| crystal | symmetry | system | functional | remark | isotropic hyperfine parameter a(⁶⁹Ga) [MHz] | axial hyperfine coupling constant b of ⁶⁹Ga (with A∥ = a + 2b) [MHz] |
|---|---|---|---|---|---|---|
| wurtzite gallium mononitride | P6₃mc, hexagonal | manganese–nitrogen defect pair (Mn_Ga–Nᵢ), charge +1, spin 2, about Cs symmetry, nucleus: Ga with 4 N at 1.90 to 2.01 Å, 3.44 Å from the atom with the most spin, mean of 2 alike | PBEsol on HSE06 geometries | a state with opposed spins is lower; not HSE06's ground state; the isotropic part lacks core polarization | 16.2 | 5.12 |